Simulation summary

At the TM level, the (100) surface of SrPt2GaGe (P4/nmm) (4.3 Å film) (remark: doubtful) shows a density of states within about 0.2 eV of the Fermi level of 0.450 states/eV per atom.
According to r2SCAN, the (110) surface plane of Pd2AgGa (P4/mmm, no. 123) (6.2 Å film) (remark: doubtful) has a density of states within about 0.2 eV of the Fermi level of 0.266 states/eV per atom.
At the LDA level, the (100) surface plane of Sc5Sb4Se (Immm, no. 71) (8.1 Å film) shows a density of states within about 0.2 eV of the Fermi level of 0.489 states/eV per atom.
According to HSE06, a (110) film of TaNiAl2 (about 8 Å thick (on the ordered crystal's own axes), with Ti for the outermost Al) has a density of states within about 0.2 eV of the Fermi level of 0.413 states/eV per atom.
According to PBEsol, YbCeSe3 (Cmcm, no. 63) (remark: doubtful) has a density of states within about 0.2 eV of the Fermi level of 4.094 states/eV per atom.
At the LDA level, a sheet of HfZr2Se3Te3 (Cm) (2 layers) shows a density of states within about 0.2 eV of the Fermi level of 0.218 states/eV per atom.
According to r2SCAN, a film, in (001) orientation, of Ta3Mo4 (about 11 Å thick ({100} on the underlying cubic axes)) has a density of states within about 0.2 eV of the Fermi level of 1.468 states/eV per atom.
At the rev-vdW-DF2 level, the (100) surface plane of NbSiC2 (Pmn21, no. 31) (9.5 Å film) shows a density of states within about 0.2 eV of the Fermi level of 0.324 states/eV per atom.